Simulation summary

Q: What does rev-vdW-DF2 on r²SCAN+rVV10 geometries give for one H2 molecule in ZrSiO4 glass (at one cell's bottleneck, in a ring of 5 Zr, 4 Si and 9 O atoms, centred 2.04 Å from the nearest atom of the undisturbed glass, closest contact H to O 2.17 Å) (remark: not checked against measurements; a learned potential made the glass)?
A: The activation energy of permeability (peak of the lowest-barrier path across the glass, gas-phase reference) is 0.74 eV and the percolation barrier for diffusion through the glass, measured from the deepest site is 0.75 eV.

Q: What does PBE0-D3(BJ) on r²SCAN+rVV10 geometries give for one CO2 molecule in As2Se3 glass (at one cell's bottleneck, in a ring of 9 As and 8 Se atoms, centred 2.72 Å from the nearest atom of the undisturbed glass, closest contact O to As 2.80 Å) (remark: not checked against measurements; a learned potential made the glass; a lower path may be missing)?
A: The activation energy of permeability (peak of the lowest-barrier path across the glass, gas-phase reference) is 0.79 eV and the percolation barrier for diffusion through the glass, measured from the deepest site is 1.22 eV.